Simulation summary

Q: What does LC-ωPBE-D3(BJ)/SMD//B3LYP-D4 give for HF attack on a Si(OSiH3)2(OCH3)-OSiH3 cluster representing SiO2 with Si–O bond rupture in aqueous medium (plus 3 explicit H2O, etchant conc. 1 M, proceeding associatively) (remark: this method missed its lab check)?
A: The Gibbs energy barrier at 25 °C (largest rise from the reactants or any minimum reached first) is 69.9 kJ/mol and the log10 of the Eyring rate per bond in s⁻¹ (25 °C, 1 mol/L of etchant) is 0.5.

Task: estimate the r2SCAN meta-GGA result for tantalum nickel sulfide in Cmcm, No. 63 (r²SCAN geometry, a < b < c setting) (remark: without dispersion, so weakly bound layers or chains may lie too far apart; its Fermi surface is small, so slight doping could change this greatly; it has a gap, or nearly one, in some functional, so may be no metal).
Answer: mean Fermi velocity 1.79 ×10⁵ m/s

Task: estimate the HSE06 on r²SCAN geometries result for an O atom (bonded to 1 In and 2 Ga; 3.53 Å from the defect) at an O vacancy (charge +2; the missing O was bonded to 2 In, 1 Ga and 1 Zn; nearest metals Zn at 2.5 Å, In at 2.8 Å, Ga at 2.8 Å, In at 3.3 Å and In at 3.5 Å) in amorphous In-Ga-Zn oxide (In:Ga:Zn = 3:2:1) (remark: such values missed their lab check; a learned potential made the glass; includes a lasting rearrangement of the glass).
Answer: quadrupole coupling C_Q of ¹⁷O 5.46 MHz

Q: What does RPBE//rev-vdW-DF2 give for atomic hydrogen bound to Ru(0001) in the presence of 2.5 preadsorbed Cp ligands per nm² (slab area 1.59 × 10⁻¹⁴ cm² per cell) (remark: the same calculation in rev-vdW-DF2 missed its lab check on clean surfaces; the clean surface's cell may differ in width)?
A: The change in adsorption energy from the clean surface (positive if weaker) is -0.06 eV.

Q: What does r²SCAN + Boltzmann transport give for L12 Mg3In in Pm-3m, No. 221 (remark: this method missed its lab check)?
A: The phonon-limited resistivity at 295 K is 6.12 μΩ cm, the phonon-limited resistivity at 373 K is 7.84 μΩ cm and the phonon-limited resistivity at 673 K is 14.4 μΩ cm.

Q: What does r²SCAN+rVV10//rev-vdW-DF2 give for scission of surface-bound Ir(CH2CHCH2)(CO) into surface-bound Ir(CO) and CH2CHCH2 on Ir(111) (remark: the same calculation in rev-vdW-DF2 missed its lab check)?
A: The activation barrier from the adsorbed reactant is 0.61 eV.

Task: estimate the RPBE-D3//r²SCAN+rVV10 result for RuCp2 adsorbed on bare rutile SnO2(110) (molecular adsorption, coverage 0.78 nm⁻²) (remark: not checked against measurements; depends on the slab's thickness).
Answer: adsorption energy (negative if bound) -0.95 eV

Task: estimate the ωB97M-V//ωB97X-D3(BJ) result for the ionizing electron collision that splits a free PtCl molecule to give Cl + Pt⁺ + 2e (remark: not checked against measurements).
Answer: thermochemical threshold energy at 0 K 12.07 eV

Task: estimate the ωB97M-V//ωB97X-D3(BJ) result for gaseous RhBr(CO)3⁺ (cation of: bromotricarbonylrhodium).
Answer: ground-state spin multiplicity 2

Q: What does optB88-vdW//r²SCAN+rVV10 give for the reaction O-H* + Mo(NtBu)2(NMe2)2 → O-Mo(NtBu)(NHtBu)(NMe2)2* (Mo(NtBu)2(NMe2)2 = bis(tert-butylimido)bis(dimethylamido)molybdenum) on a-Ta2O5 (4.7 OH/nm²) (1.27 nm² of surface per supercell) (remark: r2SCAN+rVV10 missed its lab check on barriers; a lower, reacted state exists; crowded by its periodic images; one patch of a glass that a learned potential made; the slab has a lower form)?
A: The activation barrier (from the adsorbed state) is 0.67 eV.

Q: What does ωB97M(2)//PBE0-D3(BJ) give for the gas-phase reaction SiH2(NHtBu)2 + HF → SiH2F(NHtBu) + tBuNH2 (remark: not checked against measurements)?
A: The reaction enthalpy at 298 K is -87.4 kJ/mol.

Task: estimate the RPBE//rev-vdW-DF2 result for an adlayer of atomic O on Sc/Si-terminated ScSi(010) (axes c < a < b) (1.16 nm² cell) (remark: not checked against measurements; the surface itself rearranges; at best metastable in rev-vdW-DF2; the program warned about an electronic state; may be far too high, as forms that rebuild the surface were set aside).
Answer: mean formation energy per adsorbate (16.3 per nm², against O2(g)) -3.56 eV

Q: What does transition-state theory on rev-vdW-DF2//r²SCAN+rVV10 give for the reaction MoOCl4 → MoCl4* + O* on clean Co(0001) (in-plane cell area 0.84 nm², pressure of the gas 10 Pa) (remark: this method missed its lab check on sticking probabilities; other bonds change too; the adsorbed molecule has a nearly broken bond; the path was followed in a higher electronic state; with estimated vibrations)?
A: The log10 of the rate constant of the reaction from the adsorbed state in s⁻¹ (250 °C) is 5.8.

Q: What does rev-vdW-DF2 give for trimethylaluminium on clean Al(111) (molecular adsorption, coverage 0.91 nm⁻²) (remark: the same calculation in r2SCAN+rVV10 missed its lab check; counts from the monomer, though the vapour can be largely dimers)?
A: The adsorption energy (negative if bound) is -0.67 eV.

Q: What does r²SCAN+rVV10//rev-vdW-DF2 give for SiH3F adsorbed on Si-terminated hexagonal MoSi2(10-11) (remark: the same calculation in rev-vdW-DF2 missed its lab check)?
A: The adsorption energy (negative if bound) is -0.26 eV and the formation energy (against HF(g), SiH4(g) and H2(g)) is -1.42 eV.

Q: What does ωB97M-V/SMD//B3LYP-D4 give for the reaction of [In(OH)3(NH2)]⁻ with H2O2 in water to give [In(OH)3(OOH)]⁻ and NH3 (1 mol dm⁻³ in pure water, undissociated forms, no explicit solvent) (remark: checked against only a few measurements)?
A: The Gibbs energy of reaction at 25 °C is -44.3 kJ/mol and the electronic energy of reaction is -45.7 kJ/mol.